Task: estimate the PBEsol result for As substituting for S (next to 1 Nb and 2 Ta) in a sheet of Ta3NbS8 (1 in 24).
Answer: substitution energy 2.2 eV

Task: estimate the PET-OMat-S (machine-learned potential) result for Nb substituting for Ti in GeTiO4 [P-421m] (1 in 4).
Answer: substitution energy 1.7 eV

Q: What does PBE give for Ga substituting for Pt in SnPtS4 [P3m1] (1 in 4) (remark: doubtful: it includes the strain energy of another functional's geometry)?
A: The substitution energy is 0.4 eV.

Task: estimate the PBE result for the Sb(Si) defect (site 4 of 6) in ordered Ge₀.₄Si₀.₆ [Cm] (1 in every 18 substituted).
Answer: substitution energy 1.0 eV

Task: estimate the WC result for the Sb(Ge) defect (site 1 of 5) in ordered Ge₂.₅Si₀.₅N₄ [Pm] (1 in every 10 substituted) (remark: doubtful: it includes the strain energy of another functional's geometry).
Answer: substitution energy 3.5 eV

Task: estimate the LDA result for the Ge(As) defect in Al₃PAs₂ [Imm2] (1 in every 10 substituted) (remark: doubtful: it includes the strain energy of another functional's geometry).
Answer: substitution energy 2.0 eV

Task: estimate the r2SCAN result for the Bi(Sb) defect in GaMg₆Sb [Pmm2] (1 in every 4 substituted).
Answer: substitution energy 0.3 eV

Task: estimate the PBE result for the Cd(Sn) defect in Sn₂Ir [Fm3̄m] (1 in every 16 substituted) (remark: doubtful: it includes the strain energy of another functional's geometry).
Answer: substitution energy 0.4 eV

Q: What does PBEsol+SOC give for the Rb(Cs) defect in elpasolite YLiCs₂Cl₆ [Fm3̄m] (1 in every 8 substituted) (remark: doubtful: it includes the strain energy of another functional's geometry)?
A: The substitution energy is 0.2 eV.

Task: estimate the BLYP result for Ni substituting for Pt in HfPtSi [Pnma] (1 in 8) (remark: doubtful: it includes the strain energy of another functional's geometry).
Answer: substitution energy 0.6 eV

Task: estimate the PBEsol result for the Cd(Al) defect in rhombohedral AlLaO₃ (1 in every 8 substituted).
Answer: substitution energy 8.6 eV

Q: What does vdW-DF-C09 give for the P(C) defect in 3C-SiC (1 in every 27 substituted) (remark: doubtful: it includes the strain energy of another functional's geometry)?
A: The substitution energy is 2.1 eV.

Task: estimate the r2SCAN result for the Pb(Ti) defect in TiSi₂TaC₄ [P3m1] (1 in every 4 substituted) (remark: doubtful: it includes the strain energy of another functional's geometry).
Answer: substitution energy 4.8 eV

Task: estimate the PBEsol result for the Ga(Al) defect in VAlC₂ [R3m] (1 in every 7 substituted).
Answer: substitution energy 0.9 eV

Task: estimate the PBE result for the In(Hf) defect (4-fold site) in Hf₃N₄ [I4₁/amd] (1 in every 12 substituted) (remark: doubtful: it includes the strain energy of another functional's geometry).
Answer: substitution energy 5.4 eV

Task: estimate the PBE result for the As(Si) defect (site 5 of 11) in PbSi₁₁ [P3m1] (1 in every 44 substituted) (remark: doubtful: it includes the strain energy of another functional's geometry).
Answer: substitution energy 0.5 eV